Calculated properties

* amorphous SiO₂ with 4.1 OH/nm², reaction butanal → C4H8O* (in which the surface's O-Si bond parts), surface cell area 1.45 nm²: HSE06-D3(BJ)//r2SCAN+rVV10 (remark: not checked against measurements; one patch of a glass that a learned potential made; the slab has a lower form) reaction energy (from the separated reactants to the adsorbed products) -1.58 eV
* Ga-Zn-O in the amorphous phase (Ga:Zn at. ratio 2:1), O atom (neighbours Ga at 1.78 Å (which has 4 O), Zn at 1.91 Å (4 O), Zn at 1.93 Å (4 O); 2.27 Å from the defect) at an O vacancy holding one H (charge +1; as H on metal; the missing O was bonded to 2 Ga and 1 Zn; nearest metals Ga at 1.8 Å, Zn at 2.0 Å, Ga at 2.5 Å, Zn at 3.1 Å and Ga at 3.3 Å): r2SCAN ΔSCF (remark: not checked against measurements; a learned potential made the glass; without the cell's charged background, about 0.2 eV higher per unit of positive charge) core-level O 1s binding-energy shift (relative to its element's mean in the defect-free film) -0.31 eV
* gold grain boundary diffusion in fcc copper at the Σ9 (221)[11̄0] symmetric tilt GB: RPBE (remark: the same calculation in r2SCAN missed its lab check) energy of the substitutional Au above the most stable state of Au there 0.00 eV, energy of the pair of substitutional Au and a vacancy on Cu sites above the most stable state of Au there 0.19 eV, energy of the Au interstitial or interstitialcy above the most stable state of Au there 0.81 eV
* CCCCC* → CCC* + C2* on Mo(110): harmonic transition-state theory on optB88-vdW//rev-vdW-DF2 (remark: the same calculation in rev-vdW-DF2 missed its lab check on barriers) log10 of the forward rate constant in s⁻¹ (200 °C) 7.8, log10 of the forward rate constant in s⁻¹ (300 °C) 8.8, log10 of the forward rate constant in s⁻¹ (400 °C) 9.5, log10 of the backward rate constant in s⁻¹ (300 °C, per site at unit coverages) 0.3
* stepped 4H-SiC(0001̄) surface with bilayer steps, H-terminated except at the reaction site, reaction SiHCl3(g) → SiCl3* + H* (dissociative adsorption; SiCl3 goes to the C atom and H to the Si atom) at an atom of a step's edge and the lower terrace's nearest (bare Si and bare C), 2.62 nm² supercell: r2SCAN+rVV10 zero-point correction to the adsorption energy before reaction 0.00 eV, zero-point correction to the reaction energy (from the separated reactants to the product) 0.04 eV
* Cu on In's site with added H near the interface of amorphous Al2O3 on bixbyite In2O3(001), 3.7 Å into the bixbyite In2O3 from interface 1: HISS (remark: one site in one model; not checked against measurements) passivation reaction energy (negative if exothermic) exchanging atoms with H2 molecules (Fermi level at mid-gap of bixbyite In2O3) -2.63 eV
* CoF(CO)₂ → CoF(CO) + CO (gas phase): B2GP-PLYP-D3(BJ)//ωB97X-D3(BJ) (remark: not checked against measurements; spin-contaminated) bond dissociation energy at 0 K 0.58 eV
* amorphous 1:1:2 indium-gallium-zinc oxide, O atom (bonded to 1 In and 3 Zn; 3.15 Å from the defect) at an O vacancy holding one H (charge +1; as H on metal; the missing O was bonded to 1 In, 1 Ga and 2 Zn; nearest metals Zn at 2.0 Å, Zn at 2.0 Å, In at 2.2 Å, Ga at 2.5 Å and Zn at 3.4 Å): LAK on r2SCAN geometries (remark: such values missed their lab check; a learned potential made the glass) quadrupole coupling C_Q of ¹⁷O 3.83 MHz
* Ru(EtCp)2 adsorbed on bare bixbyite Y2O3(111), molecular adsorbate, areal density 0.52 nm⁻²: rev-vdW-DF2//r2SCAN+rVV10 (remark: not checked against measurements) adsorption energy (negative if bound) -1.17 eV
* amorphous In-Ga-Zn oxide (In:Ga:Zn = 1:3:2), O atom (neighbours Ga at 1.84 Å (which has 3 O), Zn at 2.15 Å (4 O), In at 2.40 Å (6 O), In at 2.44 Å (6 O); 2.35 Å from the defect) at an O vacancy (charge +1; the missing O was bonded to 1 In and 3 Ga; nearest metals Ga at 1.6 Å, Ga at 1.8 Å, Ga at 2.3 Å, In at 2.4 Å and Ga at 3.2 Å): LAK on r2SCAN geometries (remark: not checked against measurements; a learned potential made the glass; this form is never the stable one in HSE06) isotropic ¹⁷O hyperfine coupling -48.6 MHz, principal ¹⁷O hyperfine value (smallest in size) -32.9 MHz, principal ¹⁷O hyperfine value (middle in size) -33.4 MHz, principal ¹⁷O hyperfine value (largest in size) -79.4 MHz
* the La vacancy on La-terminated C15 Al2La(100), ideal cut, lowest-energy termination: PBEsol (remark: not checked against measurements; this ideal face wouldn't be stable in equilibrium) effective formation energy (against the bulk, stoichiometric crystal at 300 °C) 0.09 eV
* gaseous SiCl2(OtBu)⁺, singlet, cation of: (tert-butoxo)dichlorosilicon: ωB97X-D3(BJ) Hirshfeld charge on the Si atom 0.67 e, Hirshfeld charge on each Cl atom 0.08 e, Hirshfeld charge on the tert-butoxo ligand 0.16 e